formula & symmetry & functional & remark & formation energy from the elements [eV/atom] \\
\hline
Cd2SiGePAs3 & P1 & PET-OMat-S (machine-learned potential) & - & -0.1 \\
SnTe4Y2 & #12 & r2SCAN & - & -1.3 \\
I2O2Pb2Zn & #12 & rVV10 & - & -1.2 \\
C2TaTi & #59 & GAM & doubtful: it includes the strain energy of another functional's geometry & -0.2 \\